## hydroxylated α-cristobalite SiO$_{2}$(101) (single silanols, 4.9 OH/nm²), reaction O-Si(OEt)3* + OH → O-Si(OEt)2(OCHMe)* + H2O (hydrogen abstraction by a radical; following O-H* + Si(OEt)4 → O-Si(OEt)3* + EtOH; the grafted Si is bonded to one O of the surface), 1.63 nm² cell
rev-vdW-DF2//r2SCAN+rVV10 results
remark: not checked against measurements
reaction energy from separated reactants to separated products: -1.04 eV
energy of reaction with all products still adsorbed, relative to the isolated reactants: -1.72 eV
ΔE for desorption of the volatile product: 0.68 eV

## bond-breaking step that turns adsorbed C$_{2}$H$_{4}$ into adsorbed CH$_{2}$CH plus hydrogen adatom on Al/Ru-terminated RuAl(110)
rev-vdW-DF2 results
remark: not checked against measurements
ΔE of reaction with adsorbates at infinite separation: -0.19 eV

## CH$_{3}$OH* → CH$_{3}$O* + H* on Rh(111) precovered with 11.9 F/nm², 1.01 nm² cell
optB88-vdW//rev-vdW-DF2 results
remark: not checked against measurements
ΔE of reaction with adsorbates at infinite separation: 1.47 eV

## clean Ge(001)-2×1, reaction Pb (adatom) + Ge (top layer) → Pb (top layer) + Ge (adatom) (an adatom's exchange into the top layer), 2.56 nm² cell
RPBE//r2SCAN+rVV10 results
remark: not checked against measurements
reaction energy: 0.24 eV

## Cl–H bond scission of HCl* to Cl* + H* over Ni(111)
rev-vdW-DF2 results
remark: not checked against measurements
ΔE of reaction with adsorbates at infinite separation: -1.69 eV

## AlF$_{3}$* → AlF$_{2}$* + F* over the clean Al-terminated D023-ZrAl$_{3}$(110) surface
rev-vdW-DF2 results
remark: this method puts whole depositions too far uphill
ΔE of reaction with adsorbates at infinite separation: 0.29 eV

## the reaction SiH2I2* → SiHI2* + H* on Si-terminated NiSi2(111) precovered with 8.7 Cl per nm², 1.15 nm² cell
r2SCAN+rVV10//rev-vdW-DF2 results
remark: not checked against measurements; the surface itself rearranges; an adsorbed state may be short-lived
ΔE of reaction with adsorbates at infinite separation: 1.12 eV

## elementary step NH$_{3}$(ads) + Br(ads) → NH$_{2}$(ads) + HBr(ads) on the Si-terminated (110) surface of Mo$_{5}$Si$_{3}$
optB88-vdW//rev-vdW-DF2 results
remark: not checked against measurements
ΔE of reaction with adsorbates at infinite separation: 1.14 eV

## Si$_{0.5}$Ge$_{0.5}$(100)(2×1) with two Cl per dimer (one on each atom), etch step (*Si)GeCl3 → *SiCl + GeCl2(g) (GeCl2 leaving; once the site has reacted with 2 Cl2), at the Ge that starts bonded to Cl at 2.18, Cl at 2.18, Cl at 2.20, Cl at 2.77 and Si at 2.53 Å, whose 2.18 Å bond breaks, whose 2.53 Å bond breaks, 1.22 nm² cell
HSE06-D3(BJ)//r2SCAN+rVV10 with a ωB97M-V cluster correction results
remark: not checked against measurements; includes the strain of a crowded layer; may include the relief of strain in an etched pit; one random arrangement of the alloy; other bonds change too
ΔE (adsorbed products, before desorption): -0.69 eV

## dissociation of SiH$_{3}$Cl* into SiH$_{2}$Cl* and H* on the Si-terminated NbSi$_{2}$(10$\bar{1}$2) surface precovered with 13.7 Si atoms/nm², 1.53 nm² cell
rev-vdW-DF2 results
remark: not checked against measurements; the surface itself rearranges; the layer has a lower arrangement that the search missed
ΔE of reaction with adsorbates at infinite separation: -0.84 eV

## reaction cyclo[C(CH2CH3)CH2CH2CHCH]* → EtCpH* + H* on Al-terminated NiAl(100), EtCpH: 1-ethylcyclopentadiene
rev-vdW-DF2 results
remark: not checked against measurements
ΔE of reaction with adsorbates at infinite separation: -0.46 eV

## the reaction CH3CH2OH* → CH2CH2OH* + H* on Pt(111)
rev-vdW-DF2 results
remark: not checked against measurements
ΔE of reaction with adsorbates at infinite separation: -0.12 eV

## the reaction HI* → H* + I* on Ru(0001) precovered with 6.9 CH3 per nm², 1.02 nm² cell
rev-vdW-DF2 results
remark: not checked against measurements
ΔE of reaction with adsorbates at infinite separation: -2.12 eV

## Ni(CH$_{2}$CHCH$_{2}$)$_{2}$* + H* → Ni(CH$_{2}$CHCH$_{2}$)* + CH$_{3}$CHCH$_{2}$* over the Ni-terminated δ-Ni$_{2}$Si (100) surface (cell axes b < a < c)
RPBE//rev-vdW-DF2 results
remark: this method puts whole depositions too far uphill
ΔE of reaction with adsorbates at infinite separation: -0.82 eV

## fluorinated bixbyite In$_{2}$O$_{3}$(111) with 3.4 F/nm², ligand transfer F* + Al(CH3)3 → CH3* + AlF(CH3)2, which hands CH3 to a top In atom (originally bonded to 3 O and 3 F; already with 1 CH3 in place of as many F), 1.78 nm² cell
RPBE//r2SCAN+rVV10 results
remark: not checked against measurements; other bonds change too
reaction energy from the separated reactants to the separated products: -0.16 eV
energy of the adsorbed products relative to the separated reactants, before desorption: -1.32 eV
desorption energy of the gaseous reaction product: 1.16 eV

## elementary step acac* + H$_{2}$O$_{2}$* -> Hacac* + OOH* on the Cu(111) surface, Hacac: acetylacetone (enol), acac: acetylacetonate
r2SCAN+rVV10//rev-vdW-DF2 results
remark: not checked against measurements
ΔE of reaction with adsorbates at infinite separation: -0.10 eV